Computed values

Ta4Ru3 in P6/mmm by TPSS → calculated band gap 0.00 eV
TiTaNbAl<sub>9</sub> in Fmm2, #42 by DFT-PBEsol → formation energy -0.39 eV/atom
Li<sub>2</sub>Ag<sub>2</sub>TiS<sub>4</sub> in C222, #21 by DFT-HSE06 → volume 25.4 Å³/atom
ordered MoSi<sub>0.5</sub>Ge<sub>0.5</sub> in Cmmm, #65 by PET-OMat-S (machine-learned potential) → bulk modulus 171 GPa
Ga<sub>2</sub>AlP<sub>2</sub>As in I-4m2, #119, -2.25% isotropic strain within the (001) plane by DFT-r2SCAN → strain normal to the (001) plane 1.995 %
CaHgBr<sub>2</sub> in R-3m, #166 by DFT (LDA) → calculated smallest direct gap 3.446 eV
ordered Ga<sub>0.875</sub>Al<sub>0.125</sub>Se in P3m1, #156 by rVV10 → lowest optical phonon at the zone centre (negative if imaginary) 12.38 cm⁻¹
ordered InP<sub>0.75</sub>Sb<sub>0.25</sub> in R3m, #160 by DFT-r2SCAN → volume 28.0 Å³/atom
InTiGa<sub>2</sub> in P4/mmm, #123 by DFT-HSE06 → calculated band gap 0.00 eV
CsRbLi<sub>2</sub>Te<sub>2</sub> in P4mm, #99 by DFT-PBEsol → volume 32.7 Å³/atom
Li<sub>2</sub>ScYSe<sub>4</sub> in P2/m, #10 by DFT-PBEsol (remark: doubtful) → mean electronic relative permittivity 7.808, long-wavelength refractive index (mean over directions) 2.794
K<sub>3</sub>H<sub>2</sub>F in I4/mmm, #139 by DFT-HSE06 → elastic constant C13 8.37 GPa, elastic constant C33 39.03 GPa, elastic constant C44 11.80 GPa, Poisson's ratio (Hill average) 0.215, longitudinal speed of sound in a polycrystal 4.477 km/s, transverse speed of sound in a polycrystal 2.697 km/s